DFT results

amorphous Si3N4 with 4.3 NH2 and 4.3 NH per nm², surface N atom (bonded to H and Si, and to C of the adsorbate; 0.3 Å below the adsorbate-free surface's top heavy atom) beside reacted RuCpEt(CO)2 (inserted into a surface Si-N bond), coverage 0.86 per nm² | PBEsol ΔSCF on r²SCAN+rVV10 geometries (remark: its lab check passed, but had no case like this; one small patch, and a learned potential made the glass; the surface is metastable, as it has a lower form; other products may be lower) | BE(N 1s) relative to E_vac of the surface prior to adsorption (single-line experimental calibration) 402.61 eV | ΔBE(N 1s) vs. the substrate peak 1.45 eV
low-cristobalite SiO2 (101) facet terminated by single silanols at 4.9/nm², N atom (in C4H12N2Si; bonded to 2 C and Si; N-C 1.38 to 1.46 Å, N-Si 1.74 Å) of the adsorbed product of the step O-SiH(NMe2)2* + H → O-SiH(NMe2)(NMeCH2)* + H2 (earlier: SiH(NMe2)3 binds at O-H and loses NMe2 as HNMe2), coverage 0.61 per nm² | HSE06 ΔSCF on r²SCAN+rVV10 geometries (remark: its lab check passed, but had no case like this; the product may have lower forms) | BE(N 1s) relative to E_vac of the surface prior to adsorption (single-line experimental calibration) 404.81 eV